First-principles data

| crystal | space group | system | theory | remark | result | lab value |
|---|---|---|---|---|---|---|
| Sr2NbO4 | I4/mmm | - | MACE-MPA-0 (machine-learned potential) | without LO-TO splitting | highest optical phonon frequency at Γ 556 cm^-1 | - |
| La2SnTe | R-3m | - | DFT (LDA) | - | electronic density of states near the Fermi level (within about 0.2 eV) 0.346 states/eV per atom; avg. Fermi velocity v_F 3.486 10⁵ m/s | - |
| Al4P3N | R3m | - | rev-vdW-DF2 | - | theoretical E_g^dir 0.459 eV | - |
| CaO₂Sr | No. 141 | uniaxial [110] strain of -3% | DFT (r2SCAN) | - | static k value 18.3 | - |
| full-Heusler GaRu₂V | - | - | SevenNet-l3i5 (machine-learned potential) | - | frequency of the lowest Γ-point optical mode (negative values denote imaginary frequencies) 57.19 cm^-1 | - |
| BCo | No. 62 | - | TPSS | - | ΔH_f -0.43 eV atom⁻¹ | - |
| Hf₂In₃Ir₃Mg₃Zr | No. 44 | - | DFT (r2SCAN) | doubtful | CBM effective mass 1.06 m₀ | - |
| Ag2ZnSiS3Se | Cm | - | DFT (r2SCAN) | - | frequency of the lowest Γ-point optical mode (negative values denote imaginary frequencies) 45.45 cm^-1 | - |
| RbNaAuBi | Ama2 | - | r2SCAN+D4 | without LO-TO splitting | highest optical phonon frequency at Γ 153 cm^-1 | - |
| Hf₂Ru | No. 164 | - | PBEsol+DMFT | - | largest lasting magnetic moment of any d shell in the paramagnetic regime 0.054 μB; largest equal-time local magnetic moment of any d shell 1.494 μB; mass enhancement factor 1.020 | - |
| corundum-type V2O3 | R-3c | - | rVV10 | - | electronic density of states near the Fermi level (within about 0.2 eV) 0.678 states/eV per atom; DOS spin polarization near E_F 54.89 %; maximum local spin moment 1.149 μB | ordered moment = 1.2 μB (for V) |
| Co5Pd | P-3m1 | at 10 GPa | MVS | - | magnetic moment per atom 1.58 μB per atom | - |
| Ag2Al2S3Se | C2 | - | MGGAC | - | theoretical E_g^dir 2.842 eV | - |
| F₆Li₂MoNa | No. 148 | +3% strain along [0001], no Poisson relaxation | LC-ωPBE | - | magnetic moment per atom 0.30 μB per atom | - |
| CuHg2InSe4 | I-42m | - | PET-OMat-S (machine-learned potential) | - | ΔH_f -0.32 eV atom⁻¹ | - |
| CdCl₆GeK₂ | No. 146 | - | DFT (PBEsol) | - | bulk modulus B 30 GPa | - |